Computed values

TiVW4 (P4/mmm) by phonons alone in r2SCAN, at 300 K → electron mean free path λ at 300 K (r2SCAN) 9.5 nm
tetragonal CuIn5Se8 (P-4, No. 81) by DFT-r2SCAN → ΔEf -0.7 eV atom⁻¹
hexagonal Hf3AlB4 (P-6m2, No. 187) by DFT-r2SCAN → r2SCAN resistivity of a square wire of width 8 nm at 300 K 32.2 uOhm cm
tetragonal MgZnSe2 (I-42d, No. 122) by DFT-HSE06 → theoretical minimum vertical gap between the valence and conduction bands 3.06 eV